First-principles data

Compound	Symmetry	Method	Magnetocrystalline anisotropy constant K (r2SCAN) [MJ/m³]	Magnetic anisotropy energy (MAE) per magnetic atom calculated with the r²SCAN functional [meV]	Orbital contribution μ_L to the moment of the most magnetic atom in r²SCAN [μ_B]
CoPd₂	Immm	r2SCAN with spin-orbit coupling in second variation	1.61	0.418	0.093